PtAg4Au (P4/mmm) / DFT (r2SCAN) / density of states at the Fermi level: 0.32 per eV per atom